Calculated properties

tetragonal ZrSrO3 (P4mm) by GW (G0W0 from PBE) -> theoretical band gap 4.96 eV
monoclinic SnCaNa2O4 (C2/m) by HSE06@PBE -> theoretical band gap 3.78 eV